Computed values

tetragonal Ta3V2C5 in I4/mmm, no. 139
functional: optPBE-vdW
density of states within about 0.2 eV of the Fermi level: 0.512 states/eV per atom

tetragonal Zr3GeO8 in I-42m, no. 121, Mn on the Zr site (8-fold site), 1 in 6
functional: r²SCAN
lattice constant a: 4.993 Å
lattice constant c: 10.44 Å
mean distance from the doped site to its 8 nearest neighbours: 2.183 Å
change in volume per atom: -1.551 %